compound	space group	case	method	remark	electron affinity [eV]	observed
rutile germanium dioxide(100) slab	-	4.5 Å film	HSE06@PBE	-	5.83	-
β-gallium(II) sulfide	-	2D sheet, 1 layer	HSE06@PBE	-	3.48	-
w-BN	P63mc	(10-10) surface, 19.9 Å film	DFT-r2SCAN	-	2.29	BN (cubic, F-43m): electron affinity = -0.3 eV
Ga2AlAs3	P3m1	(11-20) surface, 4.1 Å film	DFT-PBE	-	3.64	-
GaAl2P3	P3m1	(11-20) surface, 3.9 Å film	HSE06@PBE	-	3.47	-
Li2VO3 (lithium vanadium oxide)	No. 9	(010) slab, 4.2 Å film	DFT-PBE	-	2.64	-
GaAlO3	-	(0001) film, about 9 Å thick	BLYP	-	2.91	-
double perovskite barium yttrium tantalate(110) slab	No. 225	11.9 Å film	revPBE	-	2.61	-
InGa3P2As2(010) slab	No. 8	10.0 Å film	HSE06@PBE	-	3.98	-
zinc-blende GaN	F-43m	(110) surface, 6.4 Å film	DFT-PBE	-	4.26	GaN (wurtzite, P63mc): electron affinity = 4.1 eV (298 K)
Sb4Te5Se	-	2D sheet	PBE+D3	doubtful	4.17	-
InGaAsSb(11-20) slab	No. 160	4.3 Å film	DFT-PBEsol	-	3.75	-